DFT results

RbKC<sub>2</sub>O<sub>2</sub> (space group Cmcm), ε_[010] = -3%, uniaxial by PBEsol → electron effective mass 0.64 m₀
Ir6SnGe (space group P42/mcm) by SevenNet-l3i5 (machine-learned potential) (remark: doubtful: it relaxed to a cell whose proportions differ from the given one's by over 8%) → ΔH<sub>f</sub> -0.03 eV/atom
NaLiZrF<sub>6</sub> (space group P312), keeping the NaLiTiF<sub>6</sub> lattice by r2SCAN → calculated band gap E<sub>g</sub> 7.54 eV
tetragonal Sb₄SiSnZn₂ (space group No. 82) by PBEsol → mean atomic volume 29.1 Å³ per atom
Mo<sub>3</sub>P<sub>2</sub> (space group P4/mbm) by PBEsol → ΔH<sub>f</sub> -0.36 eV/atom
Li<sub>4</sub>Co<sub>3</sub>IrTe<sub>8</sub> (space group R-3m) by PBEsol → lowest zone-center optical phonon frequency (negative if imaginary) -95.95 cm^-1
In<sub>7</sub>N<sub>3</sub>Sb<sub>2</sub>As<sub>2</sub> (space group P1) by r2SCAN → mean atomic volume 23.3 Å³ per atom
LaScAl<sub>2</sub>O<sub>6</sub> (space group P-3m1), uniaxial strain ∥ [11-20]: +1.5%, transverse dimensions constant by HSE06 → onset energy of strong light absorption (abs. coeff. 10/μm) 5.564 eV, R at 589 nm 9.990 %, refractive index at 589 nm 1.924, extinction coefficient κ (λ = 589 nm) 0.000, refractive index at 193 nm 2.512, extinction coefficient κ (λ = 193 nm) 0.489
PuPd<sub>2</sub>Si<sub>2</sub> (space group I4/mmm), biaxially strained by +2.4% in the (110) plane by HSE06 → magnetic moment per atom 0.00 Bohr magnetons per atom
PbHg<sub>2</sub>ZnTe<sub>4</sub> (space group R3m) by LDA (remark: doubtful: it includes the strain energy of another functional's geometry) → ΔH<sub>f</sub> -0.15 eV/atom
HfMo5 (space group Cmmm) by r2SCAN → mean atomic volume 16.3 Å³ per atom
Ti<sub>2</sub>Ta<sub>3</sub>Si<sub>4</sub> (space group P2<sub>1</sub>/c) by HSE12+SOC → calculated band gap E<sub>g</sub> 0.00 eV
ZnSiSe (space group P3m1), keeping the ZnGeSe lattice by HSE06 → calculated band gap E<sub>g</sub> 0.00 eV
Sc<sub>2</sub>GeCl<sub>2</sub> (space group R-3m) by HSE06+D3(BJ) (remark: doubtful) → calculated direct band gap 1.025 eV
KAuH<sub>3</sub> (space group I4/mmm) by HSEsol → calculated direct band gap 2.297 eV, harmonic mean of the directional hole effective masses 0.255 m₀
hexagonal Ge<sub>2</sub>Bi<sub>2</sub>Te<sub>5</sub> (space group P-3m1), biaxially strained by -2.4% in the (0001) plane by r2SCAN+rVV10 → lattice strain Δd/d<sub>0</sub> of the (0001) planes 2.300 %
Sn<sub>3</sub>GeTe<sub>4</sub> (space group P2/c), ε_[001] = -3%, uniaxial by PBEsol → mean atomic volume 29.2 Å³ per atom
Ir<sub>8</sub>Te<sub>5</sub>S<sub>7</sub> (space group P1) by r2SCAN → maximum distance from Te to its first-shell neighbors 2.652 Å
Sc<sub>4</sub>CoCu<sub>2</sub>Ga (space group R-3m), biaxially strained by +2.4% in the (10-10) plane by r2SCAN → average DOS within approximately ±0.2 eV of the Fermi level 0.588 states/eV per atom, E<sub>strained</sub> − E<sub>unstrained</sub> 9.881 meV/atom, average in-plane stress (σ<sub>xx</sub> + σ<sub>yy</sub>)/2 (tensile > 0) 3.797 GPa
Al<sub>2</sub>TiO<sub>5</sub> (space group Pnnm) by r2SCAN (remark: doubtful) → harmonic mean of the directional hole effective masses 4.085 m₀
IrCoRhAl4 (space group Amm2), -1% biaxial strain in the (001) plane by HSE06 → average DOS within approximately ±0.2 eV of the Fermi level 0.266 states/eV per atom, E<sub>strained</sub> − E<sub>unstrained</sub> 3.258 meV/atom, average in-plane stress (σ<sub>xx</sub> + σ<sub>yy</sub>)/2 (tensile > 0) -3.897 GPa
Ca3HfZrO7 (space group I4mm) by r2SCAN → mass per unit volume 4.965 g/cm^3, mean nearest-neighbour (NN) spacing 2.136 Å, a 4.082 Å, c-axis length 20.15 Å, average Zr-site bond length (6 nearest neighbors) 2.052 Å
Mg<sub>2</sub>Zn<sub>4</sub>SeTe<sub>5</sub> (space group P3m1) by vdW-DF-C09 → ΔH<sub>f</sub> -0.49 eV/atom
KBa2O6I (space group R-3) by r2SCAN50 → calculated band gap E<sub>g</sub> 8.38 eV